{"formula": "Sn2Pb4S3Se3", "sg": "Cm", "xc": "PBEsol", "mean atomic volume [A^3/atom]": 26.4}
{"formula": "Ga2CdZn3N2O4", "sg": "P1", "xc": "PET-MAD-S 1.6 (machine-learned potential)", "mean atomic volume [A^3/atom]": 12.3}
{"formula": "triiron boride", "sg": "I-42m", "case": "under biaxial strain of -3.6% in the (100) plane", "xc": "PET-OMat-S (machine-learned potential)", "mean atomic volume [A^3/atom]": 9.2}
{"formula": "Al7PSb6", "sg": "I-4m2", "xc": "N12", "mean atomic volume [A^3/atom]": 27.2}
{"formula": "PtTaSi", "sg": "Pnma", "xc": "PET-OMat-S (machine-learned potential)", "mean atomic volume [A^3/atom]": 15.3}
{"formula": "Sn4CuPd5", "sg": "P4/mmm", "xc": "PET-OMat-S (machine-learned potential)", "mean atomic volume [A^3/atom]": 17.9}
{"formula": "Fe3Cr5", "sg": "Cmmm", "xc": "LDA", "remark": "doubtful", "mean atomic volume [A^3/atom]": 10.4}
{"formula": "CrRb3H6", "sg": "Fm-3m", "xc": "N12", "mean atomic volume [A^3/atom]": 16.9}